Simulation summary

With DFT-r2SCAN, we obtain for Al3B2P5O20 (C2) an electronic contribution to the dielectric constant from r2SCAN of 2.27.

With DFT-r2SCAN, we obtain for LiBaTaO4 (P4/nmm) a density of 6.89 g/cm³ and a cohesive energy of the solid of 6.28 eV/atom.

With DFT-r2SCAN, we obtain for Li2CaSn (Fm-3m) a heat of formation of -0.58 eV/atom.

Calculations on half-Heusler ZrPdPb (F-43m) with DFT-r2SCAN yield a computed band-gap energy of 0.44 eV.